r2SCAN predicts that AuCuSn8(0 1 0) surface (space group C222, no. 21) (thickness t = 17.4 Å) has a work function of 4.10 eV.
PBE gives a (11-20) film of Al (about 10 Å thick) a work function of 4.06 eV.
PBEsol gives WGeSi (space group Amm2, no. 38) an a of 3.253 Å, a unit-cell parameter b of 6.516 Å and a c of 16.00 Å.
PBEsol gives a neutral vacant Ni site in YNi2B2C (space group I4/mmm, no. 139) (30-atom supercell, elemental reference states) a defect formation enthalpy ΔHf of 2.38 eV.
LDA gives Y2ScAlO6(11-20) surface (space group R-3, no. 148) (thickness t = 8.2 Å) an ionisation energy of 6.42 eV.
PET-OMat-S (machine-learned potential) predicts that K2ClBr(1 1 0) surface (space group P4/mmm, no. 123) (thickness t = 9.8 Å) has an E_surf of 0.10 J m⁻².
r2SCAN gives a neutral vacant C site in Nb2VCN2 (space group I4/mmm, no. 139) (simulation box of 30 atoms) an average nearest-neighbor outward relaxation at the defect site of -0.105 Å and a largest displacement of a host atom of 0.118 Å.
r2SCAN predicts that Ta3WMo2 (space group Amm2, no. 38) has a N(E) within ~0.4 eV of EF of 0.683 states/eV per atom.
rev-vdW-DF2 gives a two-dimensional structure of CrSiTe3 (space group R-3, no. 148) (N = 2 layers) an ionisation energy of 5.18 eV.
In experiments on bulk Cs2O (R-3m), the band gap is 2.0 eV (approximate). PBE+D3(BJ) predicts that Cs2O(11-20) surface (space group R-3m, no. 166) (thickness t = 8.5 Å) has a calculated band gap of 0.61 eV.
r2SCAN predicts that TiMoGe2Si2(1 0 0) surface (space group C2, no. 5) (thickness t = 6.3 Å) (remark: doubtful: it includes the strain energy of another functional's geometry) has an E_surf of 1.68 J m⁻².
HSE06 predicts that Si2N2O(0 1 0) surface (space group Cmc21, no. 36) (thickness t = 11.0 Å) has a calculated minimum direct band gap of 4.741 eV.
vdW-DF-C09 gives CoNiAs2(11-20) surface (space group P-3m1, no. 164) (thickness t = 3.6 Å) a work function of 4.87 eV.
As measured, the (110) surface of TiC (Fm-3m) has a work function of 3.7 eV ((110) face). PBEsol predicts that the (110) surface of rock-salt TiC (space group Fm-3m) (12.3 Å film) has a work function of 3.98 eV.
LAK gives Ge substituting for Si in willemite-II Si3N4 (space group I-43d) (1 in 12) a substitution energy of 2.37 eV.
PBEsol predicts that a sheet of GeSb2Te4 has an ionisation energy of 4.84 eV.